We ran ωB97X-D3(BJ) on the product complex for the gas-phase protonolysis reaction RuO(OH)2F2 + H2O → RuO(OH)3F + HF (spin singlet) and found that its Ru-F distance (bond that the reaction breaks) is 3.64 Å, its Ru-F Mayer bond order (bond that the reaction breaks) is 0.00, its H-O distance (bond that the reaction breaks) is 2.69 Å, its H-O Mayer bond order (bond that the reaction breaks) is 0.00, its Ru-O distance (bond that the reaction forms) is 1.85 Å and its Ru-O Mayer bond order (bond that the reaction forms) is 0.98.